Computed values

Calculations on HfTiO4 (Pc) with PBEsol (remark: doubtful) yield a conduction-band effective mass of 2.87 m_e.
With PBE, we obtain for Mg₃Zn₂O₅ (C2/m) (uniaxially strained by -1.5% along [001]) a conduction-band effective mass of 0.29 m_e.
Calculations on Zr₃GeO₈ (Amm2) with PBEsol yield a conduction-band effective mass of 0.75 m_e.
Calculations on Sr2ZrSnO6 (P4/m) with LAK yield a conduction-band effective mass of 0.46 m_e.